Simulation summary

- monoclinic Li3BaGe2 in C2/m: DFT-r2SCAN density 3.96 g/cm³, energy above competing phases 50 meV/atom, cohesive energy 2.87 eV/atom, states at Fermi level 0.29 per eV per atom
- tetragonal Mn4Fe2Ga3 in I4/mmm: DFT-r2SCAN density 7.28 g/cm³, energy above competing phases 97 meV/atom, cohesive energy 3.50 eV/atom, states at Fermi level 0.49 per eV per atom
- tetragonal Sb3O2S3 in I4/mmm: r²SCAN+rVV10 density 5.41 g/cm³, energy above competing phases 110 meV/atom, cohesive energy 3.59 eV/atom
- Lu2Si2O7 in C2/m: r²SCAN+rVV10 density 6.25 g/cm³, energy above competing phases -20 meV/atom, cohesive energy 7.02 eV/atom; vs measured: density = 6.23 g/cm³ (thortveitite type, monoclinic)
- L21 LaCu2In, nonmagnetic calculation: DFT-r2SCAN density 7.86 g/cm³, cohesive energy 3.82 eV/atom, states at Fermi level 0.353 per eV per atom
- orthorhombic AgCuIn2Sn2S8 in Imm2: DFT-r2SCAN density 4.88 g/cm³, energy above competing phases 9 meV/atom, cohesive energy 3.55 eV/atom
- tetragonal CeFe9Si4 in I4/mcm: DFT-r2SCAN density 6.77 g/cm³, energy above competing phases 19 meV/atom, cohesive energy 4.91 eV/atom, states at Fermi level 0.76 per eV per atom
- tetragonal HfTiN2 in P4/mmm: r²SCAN+rVV10 density 9.95 g/cm³, energy above competing phases 49 meV/atom, cohesive energy 7.29 eV/atom, states at Fermi level 0.39 per eV per atom